Simulation summary

r²SCAN on r²SCAN+rVV10 geometries predicts that an F atom (bonded to C, and to Al of the surface) of intact adsorbed CHF3 on amorphous Al2O3 bearing 7.2 fluorine atoms per square nanometer (adsorbate coverage of 0.90 per nm²) (remark: one small patch, and a learned potential made the glass; the surface is metastable, as it has a lower form) has a Bader charge of F (ground state) of -0.69 e, a Bader charge of F (with the core hole, counting its charge) of 0.03 e and an adsorbate's gain of Bader electrons with the core hole (which overstates the charge transfer) of 0.08.

r²SCAN on r²SCAN+rVV10 geometries predicts that an F atom (bonded to C) of intact adsorbed CF on clean (0001) surface of ruthenium (adsorbate coverage of 0.99 per nm²) has a Bader charge of F (ground state) of -0.65 e, a Bader charge of F (with the core hole, counting its charge) of 0.00 e and an adsorbate's gain of Bader electrons with the core hole (which overstates the charge transfer) of 0.77.

r²SCAN on r²SCAN+rVV10 geometries predicts that an F atom (in a molecule with no bond to the surface; bonded to H; accepting 2 H bonds from O, donating an H bond to O) of intact adsorbed HF on (101)-oriented α-cristobalite SiO2 with a single-silanol surface concentration of 4.9 × 10¹⁴ cm⁻² (adsorbate coverage of 0.61 per nm²) has a Bader charge of F (ground state) of -0.82 e, a Bader charge of F (with the core hole, counting its charge) of -0.01 e and an adsorbate's gain of Bader electrons with the core hole (which overstates the charge transfer) of 0.15.

r²SCAN on r²SCAN+rVV10 geometries gives an F atom (bonded to Si, and to Hf of the surface) of intact adsorbed SiF4 on amorphous HfO2 surface with OH at an areal density of 6.7 nm⁻² (adsorbate coverage of 0.84 per nm²) (remark: one small patch, and a learned potential made the glass) a Bader charge of F (ground state) of -0.82 e, a Bader charge of F (with the core hole, counting its charge) of -0.04 e and an adsorbate's gain of Bader electrons with the core hole (which overstates the charge transfer) of 0.18.

r²SCAN on r²SCAN+rVV10 geometries gives an F atom (bonded to C; one of 2 alike) of intact adsorbed CF2 on bare Si(100) p(2×2) surface with tilted dimers (adsorbate coverage of 0.85 per nm²) a Bader charge of F (ground state) of -0.67 e, a Bader charge of F (with the core hole, counting its charge) of 0.03 e and an adsorbate's gain of Bader electrons with the core hole (which overstates the charge transfer) of 0.48.

r²SCAN on r²SCAN+rVV10 geometries gives an F atom (bonded to C; one of 6 alike) of intact adsorbed hexafluoroacetylacetone (enol) on clean TiN(100) (adsorbate coverage of 0.86 per nm²) (remark: at best metastable, as a reacted form is lower) a Bader charge of F (ground state) of -0.68 e, a Bader charge of F (with the core hole, counting its charge) of 0.02 e, an adsorbate's gain of Bader electrons with the core hole (which overstates the charge transfer) of 0.36 and a range of the initial-state F 1s shifts over the like atoms (highest less lowest) of 0.51 eV.

r²SCAN on r²SCAN+rVV10 geometries gives an F atom (in a molecule with no bond to the surface; bonded to Cl; 2.0 Å above the adsorbate-free surface's top heavy atom) of intact adsorbed ClF3 on bare a-InGaZnO4 (adsorbate coverage of 0.86 per nm²) (remark: one small patch, and a learned potential made the glass; partly dissociated, with a bond stretched by over 18%; at best metastable, as a reacted form is lower) a Bader charge of F (ground state) of -0.40 e.